formula  space group  case  theory  result
ordered AlP0.5As0.5  #156  +1.5% biaxial strain in the (0001) plane, other dimensions held  r2SCAN  average distance from each atom to its closest neighbor 2.417 Å; min. Al–1NN distance 2.385 Å; longest Al bond length in the first coordination shell 2.469 Å
ZrPtS4  P2/m  -  GLLB-SC  electron effective mass 0.41 m_e
MoSeTe  P3m1  -0.75% biaxial strain in the (0001) plane  LDA  calculated minimum direct band gap 0.402 eV
CrNbSe4  -  2D slab  LDA  N(E) within ~0.2 eV of EF 0.467 states/eV per atom; spin polarization around the Fermi energy 11.48 %; maximum site-projected spin moment 2.472 μ_B